Calculated properties

Q: What does perturbation theory for the Raman spectrum (r²SCAN, on vdW-DF3-opt2's modes) give for Zr(HPO3)2 in P-3m1?
A: The scattering efficiency of the strongest Raman line between 700 and 1400 cm⁻¹ is 226.6 10⁻⁹ per cm and steradian, the share of the strongest Raman line between 700 and 1400 cm⁻¹ in the area of all above 50 cm⁻¹, longitudinal ones aside is 41 % and the scattering efficiency of all the Raman lines between 700 and 1400 cm⁻¹, longitudinal ones aside is 281.9 10⁻⁹ per cm and steradian.